| Compound | Case | Method | Remark | Result |
|---|---|---|---|---|
| organosilicate glass (SiCOH) with two methyl groups to three Si (modelled as Si27C18O45H54) | one He atom, at one cell's bottleneck, in a ring of 13 Si and 13 O atoms, centred 1.48 Å from the nearest atom of the undisturbed glass, closest contact He to H 2.21 Å | PBE0-D3(BJ) on r²SCAN+rVV10 geometries | not checked against measurements; the glass is a bond-switching model | permeation barrier (highest point on the lowest-barrier path through the glass, relative to the free gas) 0.16 eV; migration barrier from the lowest-energy site to the highest saddle point on the most favorable path through the glass 0.21 eV |
| a-SiCN:H (21 at.% H, Si46N32C26H28) | one H2 molecule, one cell's permeation bottleneck, inside a 6 Si/3 C/3 N ring, center 1.46 Å from the nearest original glass atom position, tightest contact 1.81 Å from H to H | r²SCAN+rVV10 | not checked against measurements; the glass is a bond-switching model; for the intact gas, which may also react with the glass | permeation barrier (highest point on the lowest-barrier path through the glass, relative to the free gas) 1.54 eV; migration barrier from the lowest-energy site to the highest saddle point on the most favorable path through the glass 1.63 eV; ΔZPE (permeation barrier) 0.17 eV |